Simulation summary

According to r²SCAN+rVV10, Sn15HfH64(1-10) in P1 has a surface energy of 0.08 J/m^2.